Computed values

compound, case, theory, remark, result
decomposition step of surface-bound cyclic CCCH2CH2CCCH2CH2 to cyclic CCCH2CH2CCCH2CH plus adsorbed H on Ir(100), -, optB88-vdW//rev-vdW-DF2, the same calculation in rev-vdW-DF2 missed its lab check, "ETS − EIS, with the adsorbed reactant as initial state 0.91 eV"
decomposition of adsorbed RhCl(CO)2 to adsorbed RhCl(CO) and adsorbed CO on Rh(211) with 5.6 preadsorbed Al atoms per nm², A = 1.07 nm², optB88-vdW//rev-vdW-DF2, the same calculation in rev-vdW-DF2 missed its lab check on clean surfaces' barriers; a ligand is bound by another atom than usual; an adsorbed state may be short-lived; it may split as it lands, "ETS − EIS, with the adsorbed reactant as initial state 0.05 eV"
CH3OH(ads) → CH3O(ads) + H(ads) on Ru(0001) at a F precoverage of 11.8 nm⁻², A = 1.02 nm², r2SCAN+rVV10//rev-vdW-DF2, "the same calculation in rev-vdW-DF2 missed its lab check on clean surfaces' barriers; the barrier may be too high, as the path starts above the reactants' lowest state", "ETS − EIS, with the adsorbed reactant as initial state 2.22 eV; activation barrier for the back reaction starting from separately adsorbed products 1.40 eV; transition-state energy referenced to the vapor-phase reactant 0.71 eV; TS energy shift, covered minus clean surface, gas-referenced 0.83 eV"
reaction Mo((CH3)3CN)2(N(CH3)2)2* → Mo((CH3)3CN)2(N(CH3)2)* + N(CH3)2* on Si-terminated tetragonal MoSi2(112) precovered with 4.8 CH3 per nm², A = 1.65 nm², r2SCAN+rVV10//rev-vdW-DF2, "the same calculation in rev-vdW-DF2 missed its lab check on clean surfaces' barriers; the surface itself rearranges; the layer rearranges into a higher form than its reference, and a lower one may exist", "ETS − EIS, with the adsorbed reactant as initial state 1.46 eV; transition-state energy referenced to the vapor-phase reactant 0.80 eV"
reaction Ru(cyclo[C(CH2CH2)CHCHCHCH])(EtCp)* → Ru(EtCp)* + cyclo[C(CH2CH2)CHCHCHCH]* on Al/Ru-terminated RuAl(110), -, RPBE//rev-vdW-DF2, "an adsorbate's ring lies on the surface, and has nearly left its metal", "ETS − EIS, with the adsorbed reactant as initial state 0.59 eV"
the reaction CH3CH2I* → C2H5* + I* on Mo(110) precovered with 1.8 CH2CHCHCH2 per nm², 1.12 nm² cell, rev-vdW-DF2, this method missed its lab check on clean surfaces' barriers; the layer has a lower arrangement that the search missed; the saddle is mainly another motion than the bond's breaking; further bonds break past the saddle, "ETS − EIS, with the adsorbed reactant as initial state 0.16 eV; activation barrier for the back reaction starting from separately adsorbed products 2.26 eV; TS energy shift, covered minus clean surface, gas-referenced 0.09 eV"
the reaction Al(N(CH3)2)2(Cp)* → Al(N(CH3)2)(Cp)* + N(CH3)2* on Al/Cu-terminated θ-CuAl2(101), -, optB88-vdW//rev-vdW-DF2, the same calculation in rev-vdW-DF2 missed its lab check; the surface itself rearranges, "ETS − EIS, with the adsorbed reactant as initial state 0.35 eV"
reaction CHOH* → CH* + OH* on Al/Cu-terminated η2-CuAl(001) (axes b < c < a), -, RPBE//rev-vdW-DF2, -, "ETS − EIS, with the adsorbed reactant as initial state 0.26 eV"